Simulation summary

compound  space group  functional  result
monoclinic Ga2LaSr  P21/m  DFT (r2SCAN)  mean Bader charge (Sr) 1.30 e; mean Bader charge (La) 1.28 e; mean Bader charge (Ga) -1.29 e
orthorhombic Fe13Ir3  Amm2  DFT (r2SCAN)  mean Bader charge (Fe) 0.22 e; mean Bader charge (Ir) -0.95 e
MnRuIrSi  F-43m  DFT (r2SCAN)  mean Bader charge (Mn) 0.91 e; mean Bader charge (Ru) -0.49 e; mean Bader charge (Ir) -1.21 e; mean Bader charge (Si) 0.79 e
monoclinic CrHfSb4  Cm  DFT (r2SCAN)  mean Bader charge (Hf) 1.43 e; mean Bader charge (Cr) 0.68 e; mean Bader charge (Sb) -0.53 e
tetragonal LiOPuSe  P4/nmm  DFT (r2SCAN)  mean Bader charge (Li) 0.87 e; mean Bader charge (Pu) 2.00 e; mean Bader charge (O) -1.32 e; mean Bader charge (Se) -1.55 e
orthorhombic Cs2HgS2  Pbam  r2SCAN+rVV10  mean Bader charge (Cs) 0.80 e; mean Bader charge (Hg) 0.31 e; mean Bader charge (S) -0.95 e
tetragonal AuPtZn2  I4/mmm  DFT (r2SCAN)  mean Bader charge (Pt) -0.73 e; mean Bader charge (Au) -0.50 e; mean Bader charge (Zn) 0.62 e
hexagonal As4Cs6W  P63mc  r2SCAN+rVV10  mean Bader charge (Cs) 0.70 e; mean Bader charge (W) 0.95 e; mean Bader charge (As) -1.29 e
tetragonal FGe4Na5Nd4O16  I-4  DFT (r2SCAN)  mean Bader charge (Na) 0.89 e; mean Bader charge (Nd) 2.26 e; mean Bader charge (Ge) 2.39 e; mean Bader charge (O) -1.39 e; mean Bader charge (F) -0.85 e
tetragonal MnPd9Zr2  P4/mmm  DFT (r2SCAN)  mean Bader charge (Zr) 1.81 e; mean Bader charge (Mn) 0.93 e; mean Bader charge (Pd) -0.51 e
LiBiF6  R-3  DFT (r2SCAN)  mean Bader charge (Li) 0.93 e; mean Bader charge (Bi) 3.04 e; mean Bader charge (F) -0.66 e
monoclinic AuFe2Pt6  C2/m  DFT (r2SCAN)  mean Bader charge (Fe) 1.00 e; mean Bader charge (Pt) -0.30 e; mean Bader charge (Au) -0.20 e
tetragonal BCaCo2P  I4mm  DFT (r2SCAN)  mean Bader charge (Ca) 1.41 e; mean Bader charge (Co) -0.04 e; mean Bader charge (B) -0.52 e; mean Bader charge (P) -0.80 e
orthorhombic Fe14GeMo  Cmmm  DFT (r2SCAN)  mean Bader charge (Mo) 0.27 e; mean Bader charge (Fe) 0.01 e; mean Bader charge (Ge) -0.47 e
tetragonal BaNpO4Rb  I4mm  r2SCAN+U  mean Bader charge (Rb) 0.83 e; mean Bader charge (Ba) 1.59 e; mean Bader charge (Np) 2.63 e; mean Bader charge (O) -1.26 e
rhombohedral Ba2GaZn  R3m  r2SCAN+rVV10  mean Bader charge (Ba) 0.87 e; mean Bader charge (Zn) -0.54 e; mean Bader charge (Ga) -1.02 e
tetragonal F10Ra4Rb  I4/mmm  DFT (r2SCAN)  mean Bader charge (Rb) 0.91 e; mean Bader charge (Ra) 1.77 e; mean Bader charge (F) -0.80 e
tetragonal Nd2Re3Si5  P4/mnc  DFT (r2SCAN)  mean Bader charge (Nd) 1.50 e; mean Bader charge (Re) -0.76 e; mean Bader charge (Si) -0.14 e
orthorhombic CV3Zr  Pnma  DFT (r2SCAN)  mean Bader charge (Zr) 1.11 e; mean Bader charge (V) 0.28 e; mean Bader charge (C) -1.93 e
rhombohedral Fe3Ga2  R-3m  DFT (r2SCAN)  mean Bader charge (Fe) 0.03 e; mean Bader charge (Ga) -0.05 e
tetragonal LaZr8  I4/mmm  DFT (r2SCAN)  mean Bader charge (La) 0.19 e; mean Bader charge (Zr) -0.02 e
tetragonal N4TaTi4  I4/m  DFT (r2SCAN)  mean Bader charge (Ti) 1.64 e; mean Bader charge (Ta) 0.95 e; mean Bader charge (N) -1.87 e
monoclinic C3Mo2Ti2  C2/m  DFT (r2SCAN)  mean Bader charge (Ti) 1.49 e; mean Bader charge (Mo) 1.10 e; mean Bader charge (C) -1.72 e
Lu3Tl5  Cmcm  DFT (r2SCAN)  mean Bader charge (Lu) 1.52 e; mean Bader charge (Tl) -0.91 e